ZrTi2C3 in I4/mmm, (100) surface, 9.4 Å film / HSE06 hybrid DFT / density of states within about 0.2 eV of the Fermi energy: 0.211 states/eV per atom
NbPd2, (110) film, about 9 Å thick, with Hf for the outermost Nb / r2SCAN meta-GGA / density of states within about 0.2 eV of the Fermi energy: 0.548 states/eV per atom